Cs2K5O2Br3 (space group I4/mmm) by r²SCAN+rVV10 => energy above hull 0.0 meV/atom, cohesive energy 2.99 eV/atom, density 3.23 g/cm³
GaSnBrCl4 (space group C2/m) by r²SCAN+rVV10 => electrons per atom (filled shells, Br 4p) 5.3, band centre from the valence band top (filled shells, Br 4p) -1.75 eV, electrons per atom (filled shells, Cl 3p) 5.4, band centre from the valence band top (filled shells, Cl 3p) -2.57 eV
Ba2Au6AlGe (space group Immm) by r2SCAN => resistivity times mean free path along worst axis 23.0 ×10⁻¹⁶ Ω m²
C4H10N2O2 (space group Pnma) by r²SCAN+rVV10 => electron density of states mass 2.4 m_e, effective density of conduction states at 300 K 9e+19 per cm³, distance to the next conduction band 0.02 eV, hole mass 4.2 m_e, hole density of states mass 6.0 m_e, effective density of valence states at 300 K 3.7e+20 per cm³